Calculated properties

Formula & System & Functional & Remark & Result \\
\hline
N vacancy with added O near the interface of Si$_3$N$_4$ on the polar faces of Al$_{0.25}$Ga$_{0.75}$N & 1.4 Å into the Al0.25Ga0.75N from interface 1, the metal face, (0001), of Al0.25Ga0.75N against Si3N4 & HISS & one site in one model; not checked against measurements & passivation reaction energy (negative if exothermic) exchanging atoms with O2 molecules (Fermi level at mid-gap of Al0.25Ga0.75N) -5.53 eV; passivation reaction energy (negative if exothermic) from H2O, releasing H2 (Fermi level at mid-gap of Al0.25Ga0.75N) -2.77 eV \\
normal Si-Si bond with added oxygen near the Si(001)/SiO$_2$ interface in model 2 & 1.9 Å into the Si from interface 1 & hybrid DFT (HSE06) & one site in one model; not checked against measurements & passivation reaction energy (negative if exothermic) exchanging atoms with O2 molecules (Fermi level at mid-gap of Si) -4.54 eV; passivation reaction energy (negative if exothermic) from H2O, releasing H2 (Fermi level at mid-gap of Si) -1.92 eV \\